A neutral C vacancy (V_C) (site 4 of 4) in Al2 C4 Ta3 Zr3 (space group #156) (36-atom cell, chemical potentials of the pure elements) was studied in MACE-MPA-0 (machine-learned potential), where its formation energy equals 2.29 eV. Within r2SCAN+rVV10, substitutional Cu on the Ir site (Cu_Ir) in Ir3 Ru1 (space group #221) (1/24 substitution) is found to have a N(E) within ~0.4 eV of EF of 0.848 states/eV per atom. Substitutional Fe on the Ti site (Fe_Ti) in LiNbO3-type ZnTiO3 (1/8 substitution) was studied in HSE06 (remark: doubtful), where its theoretical largest energy gap near the Fermi level equals 2.287 eV. In experiments on undoped ZnTiO3 (R-3), the band gap is 3.1 eV. Within HSE06, the (110) surface plane of Co2 Ga1 Ir1 (space group #216) (6.2 Å thick) is found to have an electron work function of 4.65 eV. Substitutional Sb on the As site (Sb_As) (5-fold site) in ordered Hf0.5Zr0.5GeAs (space group #99) (1/8 substitution) was studied in optB88-vdW (remark: doubtful: it includes the strain energy of another functional's geometry), where its substitutional energy equals 0.72 eV. Fe9 Ge8 Re1 (space group #189) (two solute atoms far from each other) was studied in MACE-MPA-0 (machine-learned potential), where its pair interaction energy E_int (negative values indicate attraction) equals 0.029 eV. Within r²SCAN, Ga substituting for In in InSeS (space group P21/c) (1 in 8) is found to have a substitutional energy of 0.19 eV. A neutral Ba vacancy (V_Ba) (site 2 of 2) in Ba3 Hf2 O9 Y1 (space group #164) (supercell size: 30 atoms) was studied in r2SCAN+rVV10, where its N(E) within ~0.4 eV of EF equals 0.856 states/eV per atom. Within PBEsol, Al2 Ni1 Sr1 (space group #166) is found to have a formation enthalpy of -0.34 eV atom⁻¹. Within LDA, ZrAgPdSn (space group F-43m) (remark: doubtful: it includes the strain energy of another functional's geometry) is found to have a ZrPd2Sn–ZrAg2Sn mixing energy (Fm-3m endmembers as reference) of -28.05 meV atom⁻¹. A (001)-oriented film of Au2 Ni1 (about 13 Å thick, with silver in place of the outermost gold) was studied in BEEF-vdW, where its theoretical bandgap energy equals 0.00 eV. Substitutional Ag on the Au site (Ag_Au) (site 1 of 3) in Au5 Ni3 (space group #65) (1/20 substitution) was studied in r²SCAN, where its cell length a equals 7.353 Å, its unit-cell edge length b equals 8.152 Å, its lattice parameter c equals 3.997 Å, its average distance from the dopant site to its 12 nearest neighbors equals 2.801 Å and its relative variation of the volume per atom equals -0.165 %.